{"compound": "HfMoN2", "space_group": "#187", "system": "+3% shear, axes [11-20] and [1-100]", "method": "PBEsol", "near-Fermi-level density of states (DOS, window half-width ≈ 0.2 eV) [states/eV per atom]": 0.430, "average electron speed at the Fermi level [10⁵ m/s]": 4.862, "shear stress τ [GPa]": 1.137}
{"compound": "RuIr3Ni2Si3", "space_group": "#156", "system": "ε_[0001] = -1%, uniaxial", "method": "r2SCAN", "near-Fermi-level density of states (DOS, window half-width ≈ 0.2 eV) [states/eV per atom]": 0.650}
{"compound": "A15 Mo3Ir", "system": "(110)-plane biaxial strain: -0.75%", "method": "LDA", "near-Fermi-level density of states (DOS, window half-width ≈ 0.2 eV) [states/eV per atom]": 1.204}
{"compound": "ordered InTe0.5S0.5", "space_group": "#166", "system": "at 1 GPa", "method": "revTPSS", "near-Fermi-level density of states (DOS, window half-width ≈ 0.2 eV) [states/eV per atom]": 0.462, "average electron speed at the Fermi level [10⁵ m/s]": 7.501}
{"compound": "CrTaS4", "space_group": "#187", "system": "at 2 GPa", "method": "LDA", "near-Fermi-level density of states (DOS, window half-width ≈ 0.2 eV) [states/eV per atom]": 0.437}
{"compound": "CuGaSeTe", "space_group": "#164", "method": "LDA", "near-Fermi-level density of states (DOS, window half-width ≈ 0.2 eV) [states/eV per atom]": 0.622}
{"compound": "BaZrFe4P4", "space_group": "C2/m", "method": "PBEsol", "near-Fermi-level density of states (DOS, window half-width ≈ 0.2 eV) [states/eV per atom]": 0.629}
{"compound": "Sr2TiCoO6", "space_group": "#123", "system": "+4.5% strain along the [001] axis, no transverse cell relaxation", "method": "LDA", "near-Fermi-level density of states (DOS, window half-width ≈ 0.2 eV) [states/eV per atom]": 0.522, "spin polarisation of the electronic states near the Fermi level [%]": -89.01}